Computed values

When GdBi3O6 [P-1] is calculated with r2SCAN+rVV10, the largest atomic moment is 6.88 μB, the magnetisation is 0.00 T and the lead of parallel spins over the best other order is -1 meV per magnetic atom.
We ran DFT-r2SCAN on SrCu3 [P-3] and found that its volume is 22.1 Å³ per atom.